Calculated properties

HISS predicts that the point defect Al_{C} in 4H-SiC (C_h site, net magnetic moment 1 μB at q = 0 and 0 μB at q = -1, not the lowest-energy form but a metastable one at q = -1) (remark: the same atoms are lower as another defect; such barriers missed their lab check, and real ones can be far lower) has a classical electron-capture energy barrier from the crossing of the configuration-coordinate curves, initial charge 0 of 0.83 eV, a Marcus-theory energy barrier to electron capture, initial charge 0 of 0.78 eV and a Marcus barrier for hole capture in charge state -1 of 1.80 eV.